crystal & symmetry & method & result \\
\hline
Ge1 Ni1 Sc2 Si1 & C2/m & r²SCAN & average net Bader charge per Sc atom 1.52 e; average net Bader charge per Ni atom -0.79 e; average net Bader charge per Ge atom -1.57 e; average net Bader charge per Si atom -0.68 e \\
La6 N1 Ru2 & P2$_{1}$/c & r²SCAN & average Bader volume per La atom 27.2 Å³; average Bader volume per Ru atom 33.0 Å³; average Bader volume per N atom 15.1 Å³ \\
Fe2HfF8 & I-42m & r2SCAN+U & max. atomic-sphere spin moment m$_{s}$ 3.46 μB; average spin splitting within 1 eV below the valence band maximum 0.001 eV; mean spin-splitting energy over the first 1 eV of the unoccupied bands 0.036 eV; E(best non-AM order) − E(best AM order) -0.1 meV per magnetic atom \\
Al4 O8 Ti1 & C2/m & r²SCAN & atomic volume 10.2 Å³/atom \\
Au2 Ba5 Sn1 & I4/mcm & r²SCAN & 5p orbital population per Ba atom (occupied states) 6.0; barium 5p band centre (filled states only, Fermi level at zero) -14.47 eV; 5d orbital population per Au atom (occupied states) 9.8; gold 5d band centre (filled states only, Fermi level at zero) -4.66 eV; 5s orbital population per Sn atom (occupied states) 1.8; tin 5s band centre (filled states only, Fermi level at zero) -6.61 eV \\
Pd5 Pt1 Ti2 & Pbam & r²SCAN & reflectance trough wavelength 460 nm; dip reflectance 56 % \\
BiNiNpO6 & P-31c & r2SCAN+U & E$_{hull}$ 86 meV per atom; ρ$_{calc}$ 8.10 g/cm^3 \\
Au1 Pd1 Ta1 Ti1 & P4mm & r²SCAN & average net Bader charge per Ti atom 1.32 e; average net Bader charge per Ta atom 0.50 e; average net Bader charge per Pd atom -0.79 e; average net Bader charge per Au atom -1.03 e \\